Compound & Space group & Theory & Calculated band gap [eV] \\
\hline
ordered Cd0.5Zn0.5Sn0.5Ge0.5O3 & No. 146 & PBE+D3(BJ) & 1.6 \\